{"formula": "tetragonal La3Rh2Zn", "sg": "#123", "xc": "DFT (r2SCAN)", "reflectivity at 450 nm [%]": 52, "reflectivity at 550 nm [%]": 55, "reflectivity at 633 nm [%]": 48, "reflectivity at 650 nm [%]": 47}
{"formula": "rhombohedral MgTi3Ni4", "sg": "#166", "xc": "DFT (r2SCAN)", "ε_2 at 3 eV excluding the intraband (Drude) term": 20, "ε_2 at 5 eV excluding the intraband (Drude) term": 6.6}